DFT results

With PBEsol, we obtain for ZrIr2In (#47) an E_f of -0.55 eV per atom.

With PBEsol, we obtain for Mo3Ta2NbC6 (#164) an E_f of -0.30 eV per atom.

With r2SCAN+D3(BJ), we obtain for MgCdZn2Te4 (#160) an E_f of -0.63 eV per atom.

With vdW-DF, we obtain for LuNi4Au (F-43m) (remark: doubtful: it includes the strain energy of another functional's geometry) an E_f of -0.37 eV per atom.

With LAK, we obtain for NaRhTe2 (#164) (remark: doubtful: it includes the strain energy of another functional's geometry) an E_f of -0.66 eV per atom.

With MACE-MPA-0 (machine-learned potential), we obtain for Hf2ZrN (#65) an E_f of -0.92 eV per atom.

With HSE06, we obtain for PbHg2SeTe2 (P3m1) (remark: doubtful: it includes the strain energy of another functional's geometry) an E_f of -0.21 eV per atom.

Calculations on MoNbAl6 (#12) with TM (remark: doubtful: it includes the strain energy of another functional's geometry) yield an E_f of -0.36 eV per atom.

Calculations on RbInF2Cl2 (#123) with TM yield an E_f of -2.18 eV per atom.

With MACE-MPA-0+D3(BJ) (machine-learned potential), we obtain for Cu2ZnI4 (#121) an E_f of -0.56 eV per atom.

Calculations on TaNbAl6 (#123) with HSE06 yield an E_f of 0.09 eV per atom.

Calculations on K3WO3F3 (#146) with LDA (remark: doubtful: it includes the strain energy of another functional's geometry) yield an E_f of -2.80 eV per atom.

Calculations on Ga2Te3 (Cc) with PBEsol yield an E_f of -0.26 eV per atom. In the lab, Ga2Te3 (α, F-43m) shows a formation enthalpy of -239 kJ/mol, or -0.495 eV/atom.

With PBEsol, we obtain for BaAlCuAs2 (#119) an E_f of -0.69 eV per atom.

Calculations on Cd2HgS2Te (#156) with PET-OMAD-S (machine-learned potential) yield an E_f of -0.38 eV per atom.

Calculations on Hg8S5Te3 (#156) with PET-MAD-S 1.6 (machine-learned potential) yield an E_f of -0.19 eV per atom.